First-principles data

β-trisilicon tetranitride [P63/m], substitutional Ir on the Si site (Ir_Si), charge -2, spin 1/2, about C1 symmetry
functional: DD-PBE0 on HSE06 geometries
remark: the ground state is unsure
net unpaired spin on all iridium atoms combined: 0.64 electrons
net unpaired spin on all nitrogen atoms combined: 0.28 electrons
net unpaired spin on all silicon atoms combined: 0.08 electrons

gaseous Co(iPr-amd), name: (N,N'-diisopropylacetamidinato)cobalt
functional: binary-encounter-Bethe (BEB) theory on Hartree-Fock orbitals with an ωB97M-V threshold
remark: not checked against measurements; Hartree-Fock's electronic state differs from DFT's, so it's rougher
Maxwellian-averaged ionization rate coefficient at an electron temperature of 2 eV: 2.1e-15 m³/s
Maxwellian-averaged ionization rate coefficient at an electron temperature of 3 eV: 9.6e-15 m³/s